Computed values

Ba$_2$InO$_3$Br in P4/nmm, ε$_{biax}$ = +1% in the (001) plane
functional: PBEsol+D3(BJ)
atomic volume: 20 Å³ per atom

NbTi$_2$C$_2$ in R-3m
functional: r2SCAN
atomic volume: 12 Å³ per atom

ZrTiPt$_2$Cu$_2$In$_2$ in P-4m2
functional: PBEsol
atomic volume: 16 Å³ per atom

Pr$_2$CuNi$_3$B$_4$ in C222
functional: PBEsol
atomic volume: 12 Å³ per atom

AgBaIrH6 in F-43m
functional: PBEsol+D3(BJ)-ATM
atomic volume: 11 Å³ per atom

Li$_2$RuGa$_3$ in R-3m
functional: HSE06
atomic volume: 16 Å³ per atom

Al4B2As3Sb3 in P3m1
functional: TM
atomic volume: 23 Å³ per atom

Hf$_2$SnSiO$_8$ in Cmm2
functional: PBEsol
atomic volume: 11 Å³ per atom